Calculated properties

Compound	Space group	Case	Theory	Remark	Result
CF₃COOH over Mo(110) half covered by a (2×1) O adlayer in threefold hollows	-	molecular adsorption, coverage 0.89 nm⁻²	rev-vdW-DF2	at best metastable, as a reacted form is lower in r2SCAN+rVV10	shortest bond from adsorbate O to surface Mo 2.27 Å
the gas-phase reaction SiMe(NMe2)3 → SiMe(NMe2)2 + NMe2	-	-	a collision-limit estimate on PBE0-D3(BJ)	not checked against measurements	log10 of an upper bound on the high-pressure rate constant in s⁻¹ at 200 °C -21.8; log10 of an upper bound on the high-pressure rate constant in s⁻¹ at 300 °C -14.4; log10 of an upper bound on the high-pressure rate constant in s⁻¹ at 400 °C -9.2
monoclinic HfO2	P21/c	Mo on Hf's site, charge -3, spin 1/2, about C1 symmetry, nucleus: O with 3 Hf at 2.09 to 2.19 Å and 1 Mo at 2.17 Å, 2.17 Å from the atom with the most spin	HSE06 hybrid DFT	this charge is never the stable one	¹⁷O principal hyperfine coupling constant (smallest in magnitude) -3.89 MHz; ¹⁷O principal hyperfine coupling constant (middle by magnitude) 4.11 MHz; ¹⁷O HFC principal value Aii (greatest in magnitude) 8.04 MHz; core-polarization contribution to the ¹⁷O isotropic hyperfine coupling constant 1.29 MHz
wurtzite GaN co-doped with Mg (25% of cation sites) and W (8.33% of cation sites)	-	fully relaxed, single Ga₃₂Mg₁₂W₄N₄₈ SQS	r2SCAN+rVV10	-	volume/cation 23.86 Å3; c/a 1.604; u_avg (wurtzite internal parameter) 0.3793
gas-phase reaction Te(iPr)2 → Te(iPr) + iPr	-	-	PBE0-D3(BJ)	-	bond strength as the dissociation enthalpy at T = 298 K 198.7 kJ/mol; ΔrS(298 K, 1 bar) 204 J/(mol K)
acid hydrolysis of the Si–Br bond in Si(SiH₃)₃–Br (a cluster model of halogen-etched silicon) by H₃O⁺ in aqueous solution	-	1 M etchant, 3 more waters treated explicitly, associative channel	PBE0-D3(BJ)/SMD//B3LYP-D4	this method missed its lab check; no saddle was found, so a constrained structure stands in for it; probably too high, as the hydronium must stay beside the bond	Gibbs free energy of the first transition state (Si-O bond formation) relative to the separated reactants at 25 °C 63.6 kJ/mol; free energy of the second transition state (Si–Br bond breaking and hydrogen transfer) with respect to the isolated reactants at 25 °C 90.0 kJ/mol
a single Ir adatom at an A step (with a square microfacet) of Rh(111)	-	-	DFT (PBEsol)	the adatom is metastable, as it's lower once it enters or rearranges the surface	relative energy of the lower-edge step site (terrace = 0) -1.540 eV
Gd-Nb co-doped Pbcn HfO₂ (6.25 cat.% Gd, 6.25 cat.% Nb)	-	fully relaxed, single Hf₂₈Gd₂Nb₂O₆₄ SQS	r2SCAN+rVV10	-	volume/cation 36.63 Å3